DFT results

RPBE on r²SCAN+rVV10 geometries predicts that a shorted capacitor of polar (Pca21) ZrO2 (001) between W(110) electrodes (8 cation planes thick, bcc W strained to fit the film, abrupt single-domain model, polarization counted from cubic fluorite, with 1 O removed for each outermost cation at its top interface, at the bottom electrode) (remark: the same calculation in r2SCAN+rVV10 missed its lab check; includes any change in the interface's bonding) has a change in the interfacial barrier EC − EF on ferroelectric switching (P away from minus toward the electrode) of -0.49 eV.

TASK on r²SCAN+rVV10 geometries gives a shorted capacitor of polar (Pca21) ZrO2 (001) between N-ended MoN(0001) electrodes (8 cation planes thick, NiAs-type MoN strained to fit the film, abrupt single-domain model, polarization counted from cubic fluorite) (remark: the same calculation in r2SCAN+rVV10 missed its lab check; the electrode is strained by up to 7.6%; an electrode reconstructed; includes any change in the interface's bonding) a change in the interfacial barrier EC − EF on ferroelectric switching (P away from minus toward the electrode) of -1.96 eV.

PBEsol with a finer k-mesh on r²SCAN+rVV10 geometries gives a zero-bias MIM junction of FE Hf₀.₅Zr₀.₅O₂(001) (Pca2_1) with Ir(110) on both sides (8 cation layers thick, ordered alloy, fcc Ir strained to match the film, abrupt interfaces, single domain, polarization relative to cubic fluorite) (remark: the same calculation in r2SCAN+rVV10 missed its lab check; includes any change in the interface's bonding) a change in the interfacial barrier EC − EF on ferroelectric switching (P away from minus toward the electrode) of -0.36 eV.

r²SCAN+rVV10 predicts that a shorted FeCAP made of (001)-oriented Pca21 Hf₀.₅Zr₀.₅O₂ and (111)-oriented, titanium-terminated TiN electrodes (8 cation planes thick, ordered alloy, rock-salt TiN strained to fit the film, abrupt single-domain model, polarization counted from cubic fluorite, with 1 O added for each outermost cation at its top interface, at the top electrode) (remark: this method missed its lab check; a band edge is near the Fermi level in r2SCAN+rVV10, so carriers may spill into the film; electrons in the film probably pin an interface's barrier; includes any change in the interface's bonding) has a change in the interfacial barrier EC − EF on ferroelectric switching (P away from minus toward the electrode) of 1.22 eV.

PBEsol on r²SCAN+rVV10 geometries predicts that a Pca21 ZrO₂(001) capacitor with SrO-terminated SrVO₃(001) electrodes under short-circuit boundary conditions (8 cation layers thick, cubic perovskite SrVO₃ electrodes strained to the film, abrupt single-domain model, P relative to cubic fluorite) (remark: the same calculation in r2SCAN+rVV10 missed its lab check; the electrode is strained by up to 6.3%; sensitive to spin; includes any change in the interface's bonding) has a change in the interfacial barrier EC − EF on ferroelectric switching (P away from minus toward the electrode) of -0.57 eV.

r²SCAN+rVV10 gives a short-circuited metal-ferroelectric-metal capacitor with (001)-oriented Pca21 Hf₀.₅Zr₀.₅O₂ and RuAl(110) electrodes (single-domain ordered-alloy film of 8 cation layers, abrupt interfaces, CsCl-type RuAl coherently strained to the film, cubic fluorite as the polarization reference) (remark: this method missed its lab check; includes any change in the interface's bonding) a change in the interfacial barrier EC − EF on ferroelectric switching (P away from minus toward the electrode) of -0.04 eV and an effective screening length of -0.003 angstrom.

spin-polarized r²SCAN+rVV10 on geometries relaxed without spin gives a shorted capacitor of wurtzite Al0.67Sc0.33N (0001) on Pt(111) and under Nb-ended NbN(111) (8 cation planes thick, ordered alloy with zigzag chains of the rarer cation, fcc Pt and rock-salt NbN strained to fit the film, abrupt single-domain model, at the top electrode) (remark: the same calculation in r2SCAN+rVV10 missed its lab check; the top electrode is strained by up to 5.0%; a band edge is near the Fermi level in r2SCAN+rVV10, so carriers may spill into the film; includes any change in the interface's bonding) a change in the interfacial barrier EC − EF on ferroelectric switching (P away from minus toward the electrode) of 1.00 eV.

TASK on r²SCAN+rVV10 geometries predicts that a shorted FeCAP made of (001)-oriented Pca21 ZrO₂ and (111)-oriented, nitrogen-terminated TiN electrodes (abrupt monodomain MFM stack, ferroelectric of 8 cation layers, rs-TiN strained to its lattice, P with respect to cubic fluorite) (remark: the same calculation in r2SCAN+rVV10 missed its lab check; an electrode reconstructed; includes any change in the interface's bonding) has a change in the interfacial barrier EC − EF on ferroelectric switching (P away from minus toward the electrode) of -1.69 eV.

r²SCAN+rVV10 predicts that (0001)-oriented wurtzite Al₀.₆₇Sc₀.₃₃N between short-circuited titanium-terminated TiN(111) electrodes (8 cation planes thick, ordered alloy with zigzag chains of the rarer cation, rock-salt TiN strained to fit the film, single domain, with Mg in place of all the outermost cations at its top interface, at the top electrode) (remark: this method missed its lab check; the electrode is strained by up to 5.6%; an interface reacted; includes any change in the interface's bonding) has a change in the interfacial barrier EC − EF on ferroelectric switching (P away from minus toward the electrode) of 0.38 eV and an effective screening length of 0.015 angstrom.

r²SCAN+rVV10 predicts that a wurtzite Al₀.₆₇Sc₀.₃₃N(0001) capacitor with short-circuited Mo(110) electrodes (8 cation planes thick, ordered alloy with zigzag chains of the rarer cation, bcc Mo strained to fit the film, abrupt single-domain model, with Ru in place of the metal of the electrode's first plane at its top interface, at the top electrode) (remark: this method missed its lab check; an electrode reconstructed; includes any change in the interface's bonding) has a change in the interfacial barrier EC − EF on ferroelectric switching (P away from minus toward the electrode) of 0.29 eV and an effective screening length of 0.012 angstrom.

PBEsol with a finer k-mesh on r²SCAN+rVV10 geometries gives a wurtzite AlN(0001) capacitor with short-circuited Pd(001) electrodes (8 cation planes in the film, lattice mismatch taken up by straining the fcc palladium, sharp-interface monodomain model) (remark: the same calculation in r2SCAN+rVV10 missed its lab check; includes any change in the interface's bonding) a change in the interfacial barrier EC − EF on ferroelectric switching (P away from minus toward the electrode) of 0.44 eV.

PBEsol on r²SCAN+rVV10 geometries predicts that (0001)-oriented wurtzite-type Al₀.₇₅Y₀.₂₅N between Zr-terminated ZrB₂(0001) electrodes at zero bias (monodomain layer 8 cation planes thick, lower-fraction cation ordered into zigzag chains, abrupt junctions, ZrB₂ (AlB₂ prototype) strained to be commensurate with the layer) (remark: the same calculation in r2SCAN+rVV10 missed its lab check; the electrode is strained by up to 5.6%; carriers spilled into the film in r2SCAN+rVV10, so barriers and fields reflect a pinned band edge, not the interface; includes any change in the interface's bonding) has a change in the interfacial barrier EC − EF on ferroelectric switching (P away from minus toward the electrode) of -1.93 eV.